DFT results

We ran r²SCAN on Y2Zn3In3 [Pmmm] and found that its Vzz(Y) is -0.56 ×10²¹ V/m² and its η of the EFG at Y is 0.77. We ran r²SCAN on La3Ni3Si [C2/m] and found that its electronic density of states at the Fermi level N(EF) is 0.79 per eV per atom. When RbBi2(SeO3)F5 [P2_1/c] is calculated with r²SCAN, the average QTAIM charge of Rb is 0.91 e, the average QTAIM charge of Bi is 2.21 e, the average QTAIM charge of Se is 2.08 e, the average QTAIM charge of O is -1.16 e and the average QTAIM charge of F is -0.79 e. When the 99Ru Mössbauer spectrum of Hf3RuAl3Si2 [P-62m] is calculated with r²SCAN, the isomeric shift of ruthenium referred to Ru metal is -0.15 mm/s, the signed quadrupole coupling constant (QCC) of Ru is 0.09 mm/s, the Vzz(Ru) is 1.11 ×10²¹ V/m² and the η of the EFG at Ru is 0.00. When Ni6RhGe [C2/m] is calculated with r²SCAN, the average Bader volume of Ni is 10.5 Å3, the average Bader volume of Rh is 14.3 Å3 and the average Bader volume of Ge is 12.6 Å3. When TlSrSeBr [R3m] is calculated with r²SCAN+rVV10 shifted to the HSE06 gap, the n∞ is 2.22, the optical dielectric constant is 4.92, the n(589 nm) is 2.35, the long-wavelength birefringence is 0.006, the 589 nm birefringence is 0.003 and the νd is 12. When C30H32N2O2S2Si2 [P-1] is calculated with r²SCAN+rVV10, the elastic stiffness C24 is -1.3 GPa, the elastic stiffness C25 is 1.3 GPa, the elastic stiffness C26 is -3.0 GPa, the elastic stiffness C34 is 1.8 GPa, the elastic stiffness C35 is 0.8 GPa and the elastic stiffness C36 is 1.6 GPa. When LaCr2CmO6 [Pmc2_1] is calculated with r²SCAN+U shifted to the HSE06 gap, the real part of the refractive index for E ∥ a at 589 nm is 2.23, the refractive index nb at 589 nm is 2.25 and the refractive index at 589 nm for light polarized along c is 2.24. We ran r²SCAN on Ir-193 Mossbauer data on Sc4IrCu2Al [R-3m] and found that its isomeric shift of iridium referred to Ir metal is 2.50 mm/s. When Cs3TlAs2 [Ibam] is calculated with r²SCAN+rVV10, the formation energy from the elements is -0.5 eV/atom. When Na2PbPuCl8 [P2/m] is calculated with r²SCAN+U, the n(Pb 6s) per atom summed over filled states is 2.0, the VBM-referenced center of mass of the occupied Pb 6s partial DOS is -6.19 eV, the n(Pb 6p) per atom summed over filled states is 1.2, the n(Pu 6d) per atom summed over filled states is 2.2, the n(Pu 5f) per atom summed over filled states is 4.8 and the VBM-referenced center of mass of the occupied Pu 5f partial DOS is -2.66 eV. We ran r²SCAN on MgAu2Zn [P4/mmm] and found that its N(EF) with SOC is 0.24 per eV per atom.